First-principles data

At the TASK level, an O vacancy with added 2 H near the interface of amorphous Al2O3 on β-Ga2O3(-201) (3.3 Å into the β-Ga2O3 from interface 1) (remark: one site in one model; the passivant doesn't stay bonded at the defect; includes a wider rearrangement of the stack; its depth differs with its charge; the same calculation in HSE06 missed its lab check) shows a defect transition energy (+4/+2) measured upward from the top of the β-Ga2O3 valence band of 0.75 eV.

At the HSE06 level, interstitial H close to the a-SiO2/(-201)-oriented β-Ga2O3 interface (amorphous SiO2 layer, 1.5 Å away from interface 2, bonded to 1 oxygen when the charge is +1 and to 1 gallium when it is -1) (remark: one site in one model; a metastable level; the H stays a proton, with its electrons on the stack's own atoms; this method missed its lab check) shows a defect transition energy (0/-1) measured upward from the top of the β-Ga2O3 valence band of 2.90 eV, a transition level below conduction band of β-Ga2O3 (0/-1) of 1.29 eV, a trap energy ET − EV for the 0/-1 transition, with respect to the a-SiO2 valence band of 3.30 eV and an Ec − E(0/-1), amorphous SiO2 of 4.17 eV.